## SrMgSn in Pnma
r²SCAN+rVV10 results
density: 4.37 g cm⁻³
ΔE vs. competing phases: -76 meV/atom
atomization energy per atom: 3.09 eV atom⁻¹
density of states at the Fermi energy: 0.02 per eV per atom

## SrNiGe in Pnma
r2SCAN results
density: 5.38 g cm⁻³
ΔE vs. competing phases: -32 meV/atom
atomization energy per atom: 3.99 eV atom⁻¹
density of states at the Fermi energy: 0.54 per eV per atom

## CoIrO$_{2}$ in #166
r²SCAN+U results
density: 11.83 g cm⁻³
ΔE vs. competing phases: 96 meV/atom
density of states at the Fermi energy: 0.37 per eV per atom

## Si10O19 in P1
r2SCAN results
density: 2.30 g cm⁻³
ΔE vs. competing phases: 42 meV/atom
atomization energy per atom: 6.40 eV atom⁻¹

## Lu$_{2}$(O$_{2}$)F$_{4}$ in #2
r2SCAN results
density: 6.99 g cm⁻³
ΔE vs. competing phases: 196 meV/atom
atomization energy per atom: 5.80 eV atom⁻¹

## BaSr$_{2}$Br$_{5}$Cl in #156
r2SCAN results
density: 4.00 g cm⁻³
ΔE vs. competing phases: 28 meV/atom
atomization energy per atom: 4.02 eV atom⁻¹

## Zr4PdP in P4/mcc
r2SCAN results
density: 7.18 g cm⁻³
ΔE vs. competing phases: 67 meV/atom
atomization energy per atom: 5.83 eV atom⁻¹
density of states at the Fermi energy: 0.84 per eV per atom

## Cs$_{3}$Li$_{2}$GeAs$_{3}$ in #155
r²SCAN+rVV10 results
density: 4.17 g cm⁻³
atomization energy per atom: 2.70 eV atom⁻¹